Calculated properties

| Formula | Case | Theory | N-C bond distance [Å] | N-Si bond distance [Å] | z − z(top heavy atom of the adsorbate-free surface) [Å] |
|---|---|---|---|---|---|
| Ru(0001), with a full layer of H in fcc hollows | N atom (in a molecule with no bond to the surface; bonded to 2 C and Si) of intact adsorbed SiMe3(NMe2), coverage 0.99 per nm² | r2SCAN+rVV10 | 1.45 | 1.76 | 3.6 |